PBEsol ΔSCF on r2SCAN+rVV10 geometries predicts that a surface Si atom (bonded to H and 2 Si, and to C of the adsorbate; 1.4 Å below the adsorbate-free surface's top heavy atom) beside reacted butanal (inserted into a surface Si-Si bond) on silicon (100) surface (2×1) whose dimers each carry one hydrogen atom and one OH group, with all the groups on the same side of the row (surface coverage 0.85 nm⁻²) (remark: other products may be lower) has a Si 2p3/2 BE (vs. E_vac of the adsorbate-free surface, one-point calibration to experiment) of 103.97 eV and a XPS chemical shift of Si 2p3/2 from the substrate component of 0.26 eV.
HSE06 ΔSCF on r2SCAN+rVV10 geometries predicts that a surface Si atom (bonded to 4 O, and to S of the adsorbate; 1.5 Å below the adsorbate-free surface's top heavy atom) beside intact adsorbed PhSH on dehydrated a-SiO2 surface carrying free OH groups (1.4 per nm²) alongside strained, exposed Si atoms (surface coverage 0.69 nm⁻²) (remark: its lab check passed, but had no case like this; one small patch, and a learned potential made the glass; the surface is metastable, as it has a lower form) has a Si 2p3/2 BE (vs. E_vac of the adsorbate-free surface, one-point calibration to experiment) of 109.32 eV and a XPS chemical shift of Si 2p3/2 from the substrate component of 0.47 eV.